First-principles data

| Compound | Symmetry | Case | Functional | Defect formation energy [eV] |
|---|---|---|---|---|
| Ni2S6Zr3 | #146 | neutral vacancy on the Ni sublattice, Ni-rich | r²SCAN | 0.07 |